First-principles data

c-[CCCH2CHCCHCH2CH]* + O* → c-[CCCHCH2CHCCHCH]* + OH* on Pt(111)
functional: rev-vdW-DF2
remark: not checked against measurements
ΔEr (each adsorbed species calculated separately): 0.14 eV

clean (110) surface of GaP, etch step (*P)2(*PBr)GaBr → the surface without it + GaBr(g) (GaBr leaving; once the site has reacted with 1 Br2), lateral cell area of 1.25 nm²
functional: r2SCAN+rVV10
remark: a structure isn't fully relaxed; it's only for a move to another site; its electronic state is in doubt; the saddle may be that of another motion
q_Bader(Ga, reacting atom) at the TS: 0.79 e

a-InZnO (In:Zn = 1:5), Zn atom (bonded to 4 O at 1.94 to 2.07 Å), defect-free quenched configuration #5
functional: r2SCAN with semicore states
remark: such values missed their lab check; a learned potential made the glass
⁶⁷Zn NQCC (C_Q): 14.2 MHz

amorphous In-Zn oxide (In:Zn = 2:1), O atom (bonded to 4 In; 3.71 Å from the defect) at an O vacancy (charge +2; the missing O was bonded to 2 In and 2 Zn; nearest metals Zn at 2.1 Å, In at 2.4 Å, Zn at 2.5 Å, In at 2.7 Å and In at 3.2 Å)
functional: DFT-r2SCAN
remark: not checked against measurements; a learned potential made the glass; without the cell's charged background, about 0.2 eV higher per unit of positive charge; with the core hole its sign may differ
initial-state chemical shift of the O 1s binding energy from its mean in the defect-free film: 0.28 eV
initial-state chemical shift of the O 1s XPS binding energy from the same atom's defect-free value: 0.16 eV

gaseous ReClF5
functional: ωB97M-V//ωB97X-D3(BJ)
ground-state spin multiplicity: 2

amorphous In-Ga-Zn-O (In:Ga:Zn = 3:2:1), Ga atom (with a share of the trapped electrons; neighbours O at 1.86, 1.88 and 1.95 Å; nearest metal Ga at 2.60 Å; 1.54 Å from the defect) at an O vacancy (charge 0; the missing O was bonded to 1 In and 2 Ga; nearest metals Ga at 1.5 Å, Ga at 1.7 Å, In at 2.7 Å, Ga at 3.3 Å and Zn at 3.6 Å)
functional: DFT-r2SCAN
remark: a learned potential made the glass
defect-induced increase in the s-electron population of the atom's sphere: 0.09

aqueous cleavage of the Hf-O bond of Hf(OH)3-OY(OH)2(H2O) (a cluster model of doped or mixed HfO2) by acid hydrolysis with H3O⁺, 3 additional explicit water molecules, 1 M etchant, hydrolysis
functional: ωB97M-V/SMD//B3LYP-D4
remark: this method missed its lab check; includes the metal's uptake of water; the metal may hold too few waters; forms with a further bridge, which can be much lower, were left out
ΔE_elec of the reactant complex vs. separated reactants: -239.0 kJ mol⁻¹

the reaction Al(CH3CH(CH2)CH3)2(Cp)* → Al(CH3CH(CH2)CH3)(Cp)* + CH3CH(CH2)CH3* on Al-terminated NiAl(100)
functional: r2SCAN+rVV10//rev-vdW-DF2
remark: the same calculation in rev-vdW-DF2 missed its lab check
apparent activation barrier, referenced to the gas-phase reactant: -2.45 eV

dimerized Si(100) (2×1) with a monolayer of H, one on each dimer atom, Cu atom (in C5HCuF6O2; bonded to 2 O, and to 3 Si of the surface) of the adsorbed product of the step Si-H* + Cu(hfac)2 → Si-Cu(hfac)* + Hhfac, surface concentration Γ = 0.85 nm⁻²
functional: PBEsol ΔSCF on r2SCAN+rVV10 geometries
remark: its lab check passed, but had no case like this; its calibration, in a metal, may not carry over; the product may have lower forms; less sure for a transition metal in a compound
Cu 2p3/2 BE (vs. E_vac of the adsorbate-free surface, one-point calibration to experiment): 937.56 eV

corundum-type Ga2O3, iron substitutional on gallium (Fe_Ga), q = +2, S = 3/2, without phonon–carrier scattering, orientational average
functional: HSE06 (partly with r2SCAN force constants) + T-matrix and Boltzmann transport
remark: the same calculation in r2SCAN missed its lab check on dopants that give free carriers; the defect's scattering is probably a little low; leaves out scattering by the defect's spin or reorientation
defect density required to reduce the lattice thermal conductivity by 10% at 300 K: 1.1e+20 cm⁻³

uncovered (110) face of molybdenum, surface Mo atom (bonded to H and 10 Mo, and to Si of the adsorbate; level with the adsorbate-free surface's top heavy atom; one of 2 alike) beside intact adsorbed SiH3, surface concentration Γ = 0.89 nm⁻²
functional: r2SCAN ΔSCF on r2SCAN+rVV10 geometries
remark: its lab check passed, but had no case like this; at best metastable, as a reacted form is lower
Mo 3d5/2 binding energy (referenced to the Fermi level, calibrated to one measured line): 227.66 eV
Mo 3d5/2 core-level shift with respect to the substrate line: -0.23 eV
Mo 3d5/2 XPS shift due to initial-state effects, measured from the substrate's own peak: -0.19 eV
Mo 3d5/2 final-state shift vs. the substrate line: -0.04 eV

Mo3Si (Pm-3n, #223), calcium substitutional on silicon (Ca_Si), Δμi ≤ 0 and vacancy E_f ≥ 0 as the only bounds on the rich limits, no limits from other compounds
functional: PBEsol on r2SCAN geometries
remark: not checked against measurements
heat of solution of bulk calcium at the Mo-rich limit: 3.75 eV
heat of solution of bulk calcium at the Si-rich limit: 5.23 eV

wurtzite AlN (P63mc), Mg on Al's site next to interstitial H, net spin 0 μB at charge 0 and 1 μB at charge -1, in a metastable form at charge -1
functional: DFT-HSE06
remark: one charge is never the lowest (negative U); one vibration describes it poorly; such values missed their lab check
Huang–Rhys factor for lattice relaxation after the charge-state change -1 → 0, evaluated in charge state 0: 20
effective phonon energy ħΩ in charge state 0, along the 0/-1 configuration coordinate: 196 meV
effective phonon energy ħΩ in charge state -1, along the 0/-1 configuration coordinate: 74 meV
0 K emission peak width (FWHM) for capture of a VBM hole by the -1 charge state: 0.90 eV

hydroxylated m-HfO2(-111) with terminal and bridging OH coverages of 2.3 and 2.3 nm⁻², surface Hf atom (bonded to 6 O, and to Cl of the adsorbate; 1.5 Å below the adsorbate-free surface's top heavy atom; one of 2 alike) beside reacted WCl6 (split into Cl5W (on Hf and O) and Cl (on Hf)), surface concentration Γ = 0.76 nm⁻²
functional: r2SCAN ΔSCF on r2SCAN+rVV10 geometries
remark: its lab check passed, but had no case like this; other products may be lower; less sure for a transition metal in a compound
Hf 4f7/2 core-level shift with respect to the substrate line: 0.07 eV
Hf 4f7/2 XPS shift due to initial-state effects, measured from the substrate's own peak: 0.02 eV
Hf 4f7/2 final-state shift vs. the substrate line: 0.05 eV

La-substituted polar orthorhombic Hf0.25Zr0.75O2 with La on 12.5% of cation sites and 3.12% of the O sites vacant to compensate it, 0 GPa, Zr21Hf7La4O62 quasirandom supercell, single configuration
functional: DFT-r2SCAN
remark: not checked against measurements; the polar phase is strongly distorted
bulk modulus (Voigt–Reuss–Hill average): 181 GPa
shear modulus (Voigt–Reuss–Hill average): 80 GPa

Hf0.5Zr0.5O2 on SiO2/Si(001), Hf atom (bonded to 5 O at 2.00 to 2.11 Å; 2.1 Å from the defect's centre; 3.8 Å into the amorphous Hf0.5Zr0.5O2 from the SiO2/Hf0.5Zr0.5O2 interface nearest the channel's lower face) at an O vacancy (charge 0; 2.8 Å into the amorphous Hf0.5Zr0.5O2 from the SiO2/Hf0.5Zr0.5O2 interface nearest the channel's lower face) in a stack
functional: r2SCAN ΔSCF on HSE06 geometries
remark: atoms' shifts narrowly missed their lab check; one small model of the interface; without the defect, a final state kept from drawing electrons into an empty level; a final state kept from drawing electrons into an empty level; the frozen core made Hf's shifts 21% too large in test molecules
Hf 4f BE shift vs. the same atom without the defect: -0.38 eV

WC (P-6m2), Ga on C's site
functional: DFT-r2SCAN
remark: not checked against measurements
heat of solution of gallium (references: bulk Ga, diamond-phase carbon): 6.01 eV

SiHCl2 adsorbed on Si-terminated CoSi2(111) carrying 4.0 preadsorbed C5H5 per nm², simulation cell of 1.49 nm² in the surface plane
functional: rev-vdW-DF2
remark: the layer has a lower arrangement that the search missed
shortest Si–Co bond length between adsorbate and surface: 2.25 Å
minimum Si-Si bond length between adsorbate and surface: 2.71 Å
longest chlorine-silicon bond length in the adsorbate: 2.13 Å
d(Si–H) in the adsorbate: 1.50 Å

BN in the cubic F-43m structure with 3.12% of the N atoms replaced by S (2.7×10²¹ cm⁻³), neutral dopants arranged periodically, fixed undoped r2SCAN cell, without spin-orbit interaction
functional: HSE06 on r2SCAN geometries
remark: not checked against measurements
EF − EC (rigid-band approximation, undoped host at the same electron concentration): 0.762 eV
electronic density of states at EF from the undoped band structure, rigidly filled with the same number of conduction electrons: 5.7e+21 per eV per cm³

monoclinic ZrO2, carbon–hafnium defect pair (C_O–Hf_Zr), charge +3, spin 1/2, on the O site with 3 Zr at a mean 2.09 Å, about C1 symmetry, nucleus: Zr with 6 O at 2.06 to 2.21 Å and 1 C at 2.33 Å, 2.33 Å from the atom with the most spin
functional: PBEsol on HSE06 geometries
remark: the isotropic part lacks core polarization
axial hyperfine parameter b of ⁹¹Zr (defined by A∥ = a + 2b): -11.3 MHz

aqueous [Pb(C3H2O4)(OH)(H2O)2]⁻ ion, distorted seesaw, singlet, ligand bound by 1 carboxyl O; ligand, in any protonation state: malonate
functional: B3LYP-D4/C-PCM with no outer waters
O–H bond length of the H with the most positive partial charge: 0.970 Å
zero-point vibrational energy: 301.5 kJ mol⁻¹
CN_Pb: 4

gaseous SiH2=NH, name: silanimine
functional: binary-encounter-Bethe (BEB) theory on G0W0 levels//ωB97X-D3(BJ)
remark: not checked against measurements
k_ion (Maxwellian electrons, kBT = 2 eV): 2.1e-16 m³/s
k_ion (Maxwellian electrons, kBT = 3 eV): 1.7e-15 m³/s
k_ion (Maxwellian electrons, kBT = 5 eV): 1e-14 m³/s
k_ion (Maxwellian electrons, kBT = 10 eV): 5.1e-14 m³/s

ZrSiO4 glass, one Ne atom, at one cell's bottleneck, in a ring of 3 Zr, 2 Si and 5 O atoms, centred 1.99 Å from the nearest atom of the undisturbed glass, closest contact Ne to O 2.25 Å, at the transition state
functional: r2SCAN+rVV10
remark: a learned potential made the glass
highest harmonic vibrational wavenumber of the guest in the rigid glass: 390 1/cm
2nd highest harmonic vibrational wavenumber of the guest in the rigid glass: 340 1/cm

amorphous InGaZnO4 of low density (4.75 g/cm³), O atom (bonded to 2 In and 1 Ga; 2.82 Å from the defect) at an O vacancy holding one H (charge -1; as H on metal; the missing O was bonded to 3 In; nearest metals In at 1.7 Å, In at 1.7 Å, In at 2.2 Å, Zn at 3.1 Å and Zn at 3.3 Å)
functional: LAK on r2SCAN geometries
remark: such values missed their lab check; a learned potential made the glass; it may ionize in a larger cell; metals trap two of the electrons, and in HSE06 such forms are almost never as stable as charge +1
NQCC C_Q for ¹⁷O: 2.45 MHz